Simulation summary

VTa₂Se₂S₄ (R3m) was studied in r2SCAN+rVV10, where its intraband plasma frequency equals 1.82 eV, its root-mean-square Fermi velocity equals 2.59 ×10⁵ m/s, its ρλ equals 44.7 ×10⁻¹⁶ Ω m², its minimum plasma frequency equals 0.29 eV, its largest principal plasma frequency equals 2.22 eV and its ρλ along the most favorable axis equals 30.3 ×10⁻¹⁶ Ω m².

La2Zn2In3 (Cmcm) was studied in DFT (r2SCAN), where its intraband plasma frequency equals 2.42 eV, its root-mean-square Fermi velocity equals 4.56 ×10⁵ m/s, its ρλ equals 40.5 ×10⁻¹⁶ Ω m², its minimum plasma frequency equals 1.71 eV, its largest principal plasma frequency equals 3.30 eV and its ρλ along the most favorable axis equals 21.9 ×10⁻¹⁶ Ω m².

Ca4MgAg3 (P4/mmm) was studied in DFT (r2SCAN), where its intraband plasma frequency equals 5.67 eV, its root-mean-square Fermi velocity equals 6.15 ×10⁵ m/s, its ρλ equals 10.6 ×10⁻¹⁶ Ω m², its minimum plasma frequency equals 5.51 eV, its largest principal plasma frequency equals 5.75 eV and its ρλ along the most favorable axis equals 10.5 ×10⁻¹⁶ Ω m².

Within DFT (r2SCAN), Sn₄RhNi₃Sr₂ (P4̄m2) is found to have an intraband plasma frequency of 4.10 eV, a root-mean-square Fermi velocity of 4.66 ×10⁵ m/s, a ρλ of 14.3 ×10⁻¹⁶ Ω m², a minimum plasma frequency of 2.93 eV, a largest principal plasma frequency of 4.58 eV and a ρλ along the most favorable axis of 11.1 ×10⁻¹⁶ Ω m².

Within DFT (r2SCAN), Ni₂ScSb (P6₃/mmc) is found to have an intraband plasma frequency of 3.79 eV, a root-mean-square Fermi velocity of 3.28 ×10⁵ m/s, a ρλ of 14.1 ×10⁻¹⁶ Ω m², a minimum plasma frequency of 2.19 eV, a largest principal plasma frequency of 4.37 eV and a ρλ along the most favorable axis of 11.8 ×10⁻¹⁶ Ω m².

TiZr (Pmma) was studied in DFT (r2SCAN), where its intraband plasma frequency equals 3.79 eV, its root-mean-square Fermi velocity equals 3.58 ×10⁵ m/s, its ρλ equals 13.2 ×10⁻¹⁶ Ω m², its minimum plasma frequency equals 3.73 eV, its largest principal plasma frequency equals 3.90 eV and its ρλ along the most favorable axis equals 12.6 ×10⁻¹⁶ Ω m².

Within DFT (r2SCAN), YSc2S2 (R-3m) is found to have an intraband plasma frequency of 2.60 eV, a root-mean-square Fermi velocity of 2.56 ×10⁵ m/s, a ρλ of 22.9 ×10⁻¹⁶ Ω m², a minimum plasma frequency of 2.52 eV, a largest principal plasma frequency of 2.74 eV and a ρλ along the most favorable axis of 21.9 ×10⁻¹⁶ Ω m².

Within DFT (r2SCAN), TiVRh2 (Amm2) is found to have an intraband plasma frequency of 3.32 eV, a root-mean-square Fermi velocity of 3.42 ×10⁵ m/s, a ρλ of 18.1 ×10⁻¹⁶ Ω m², a minimum plasma frequency of 2.76 eV, a largest principal plasma frequency of 4.16 eV and a ρλ along the most favorable axis of 12.4 ×10⁻¹⁶ Ω m².